Simulation summary

We ran HSE06-D3(BJ)//r2SCAN+rVV10 with a ωB97M-V cluster correction on the etch step (*O)3Si(CH3) + HF(g) + H2O(g) → (*O)3SiF + CH4(g) + H2O(g) (HF replacing CH3, with H2O as the proton's relay) on amorphous SiO2 with 4.1 Si-CH3 per nm² (at the Si that starts bonded to O at 1.61, O at 1.64, O at 1.66 and C at 1.84 Å, whose 1.84 Å bond breaks, 1.45 nm² cell) (remark: not checked against measurements; one patch of a glass that a learned potential made; one site of one small amorphous model) and found that its co-adsorption energy of both molecules before reaction (negative if bound) is -0.88 eV.
When the etch step (*Si)2(*SiH)GeF + HF(g) + H2O(g) → (*Si)2GeF2 + *SiH2 + H2O(g) (HF breaking the Ge-Si dimer bond, with H2O as the proton's relay; Ge in place of the reacting Si atom) on silicon (100)-(2×1) with a single hydrogen on each dimer atom (1.18 nm² slab cell) is calculated with ωB97M-V//r2SCAN+rVV10 (remark: not checked against measurements), the co-adsorption energy of both molecules before reaction (negative if bound) is -0.90 eV, the reaction energy (from the separated reactants to the separated products) is -0.75 eV, the reaction energy (from the separated reactants to the adsorbed products, before desorption) is -1.08 eV and the desorption energy of the gaseous product is 0.33 eV.